Simulation summary

Crystal, System, Method, Remark, "Mean H-Co ICOHP (added H bonded to 3 Co, in an fcc hollow) [eV]", "Mean H-Co bond order ICOBI (added H bonded to 3 Co, in an fcc hollow)"
"Co(0001) surface carrying 9.5 adsorbed hydrogen atoms per nm², with no termination before adsorption", 0.63 nm² surface cell, r²SCAN+rVV10, from a provisional projection, -1.43, 0.20